{"formula": "tetragonal GaIr₂Sr₂Si", "sg": "P4mm, #99", "case": "neutral Arᵢ defect, 24 atoms per supercell", "xc": "r2SCAN", "maximum host-atom displacement [Å]": 0.224}
{"formula": "monoclinic ordered Sn₀.₃₇₅Si₀.₁₂₅Ge₀.₅", "sg": "Cm, #8", "case": "neutral V_Sn defect (site 1 of 6), 48 atoms per supercell", "xc": "r2SCAN", "maximum host-atom displacement [Å]": 2.396}
{"formula": "hexagonal AlFeGd₃S₇", "sg": "P6₃, #173", "case": "neutral V_S defect (site 3 of 3), 24 atoms per supercell", "xc": "PBEsol", "maximum host-atom displacement [Å]": 0.260}
{"formula": "orthorhombic Ni₃CoFe₄B₄", "sg": "Amm2, #38", "case": "neutral Hᵢ defect, 36 atoms per supercell", "xc": "r2SCAN", "maximum host-atom displacement [Å]": 0.066}
{"formula": "tetragonal CuBa₄NaC₂O₁₀", "sg": "I4̄2m, #121", "case": "neutral Oᵢ defect, 36 atoms per supercell", "xc": "HSE06", "maximum host-atom displacement [Å]": 0.853}
{"formula": "rhombohedral ordered HfAs₀.₅P₀.₅", "sg": "R3m, #160", "case": "neutral Cᵢ defect, 52 atoms per supercell", "xc": "r2SCAN", "maximum host-atom displacement [Å]": 0.219}
{"formula": "monoclinic MnNaO₄", "sg": "P2₁/c, #14", "case": "neutral V_Mn defect, 24 atoms per supercell", "xc": "r2SCAN", "maximum host-atom displacement [Å]": 2.767}
{"formula": "orthorhombic CdCu₂GeS₂Te₂", "sg": "Fmm2, #42", "case": "neutral Sᵢ defect, 32 atoms per supercell", "xc": "r2SCAN", "maximum host-atom displacement [Å]": 1.035}
{"formula": "Ca2Rh3Ni", "sg": "R-3m", "case": "neutral H interstitial, 24-atom cell", "xc": "r2SCAN", "maximum host-atom displacement [Å]": 0.103}
{"formula": "rhombohedral SnAu₂Sb₂", "sg": "R3̄m, #166", "case": "neutral Cuᵢ defect, 35 atoms per supercell", "xc": "r2SCAN", "maximum host-atom displacement [Å]": 0.139}
{"formula": "rhombohedral AuPt₃", "sg": "R3̄m, #166", "case": "neutral Cᵢ defect, 36 atoms per supercell", "xc": "r2SCAN", "maximum host-atom displacement [Å]": 0.087}
{"formula": "rhombohedral ordered CaMg₁.₅Zn₀.₅", "sg": "R3̄m, #166", "case": "neutral Oᵢ defect, 24 atoms per supercell", "xc": "r2SCAN", "maximum host-atom displacement [Å]": 0.181}
{"formula": "trigonal BiSrCsBr₆", "sg": "P312, #149", "case": "neutral V_Br defect, 27 atoms per supercell", "xc": "HSE06", "maximum host-atom displacement [Å]": 0.701}
{"formula": "monoclinic SnZn₂Si₂O₈", "sg": "C2/m, #12", "case": "neutral Hᵢ defect, 26 atoms per supercell", "xc": "r2SCAN", "maximum host-atom displacement [Å]": 0.311}
{"formula": "tetragonal Rh₅VSc₂B₂", "sg": "P4/mbm, #127", "case": "neutral Sc_Rh defect (14-fold site), 40 atoms per supercell", "xc": "r2SCAN", "maximum host-atom displacement [Å]": 0.161}
{"formula": "CoHfF6", "sg": "Fm-3m", "case": "neutral Co interstitial, 32-atom cell", "xc": "r2SCAN", "maximum host-atom displacement [Å]": 0.179}
{"formula": "stannite HgCu₂GeTe₄", "case": "neutral Hᵢ defect, 32 atoms per supercell", "xc": "PBEsol", "maximum host-atom displacement [Å]": 0.391}
{"formula": "cubic ZnCu₅O₈", "sg": "F4̄3m, #216", "case": "neutral Oᵢ defect, 28 atoms per supercell", "xc": "r2SCAN", "maximum host-atom displacement [Å]": 0.748}
{"formula": "rhombohedral CoInF₆", "sg": "R3̄, #148", "case": "neutral Inᵢ defect, 32 atoms per supercell", "xc": "r2SCAN", "maximum host-atom displacement [Å]": 2.985}
{"formula": "tetragonal NbHf₄C₄", "sg": "I4/m, #87", "case": "neutral Neᵢ defect, 36 atoms per supercell", "xc": "r2SCAN", "maximum host-atom displacement [Å]": 0.461}
{"formula": "orthorhombic Ta₂O₅", "sg": "Cmmm, #65", "case": "neutral Kᵢ defect, 28 atoms per supercell", "xc": "r2SCAN", "maximum host-atom displacement [Å]": 0.057}
{"formula": "monoclinic NiTiSi₄", "sg": "C2/m, #12", "case": "neutral Bᵢ defect, 36 atoms per supercell", "xc": "r2SCAN", "maximum host-atom displacement [Å]": 0.130}
{"formula": "rhombohedral RuLa₂Si", "sg": "R3m, #160", "case": "neutral Ruᵢ defect, 28 atoms per supercell", "xc": "r2SCAN", "maximum host-atom displacement [Å]": 0.232}
{"formula": "MoMnIr2", "sg": "P4/mmm", "case": "neutral N interstitial, 32-atom cell", "xc": "PBEsol", "maximum host-atom displacement [Å]": 0.166}